Calculated properties

Task: estimate the LDA+U result for a Co substitutional on W (Co_W) in monoclinic WMgO4 (12.5% Co).
Answer: net spin magnetic moment per cell 3 μ_B and maximum local spin moment 1.309 μ_B

Q: What does DFT (PBEsol) give for an As substitutional on P (As_P) in Rh9La3P2 (P-3m1) (1 in 4)?
A: The substitutional energy is 1.37 eV.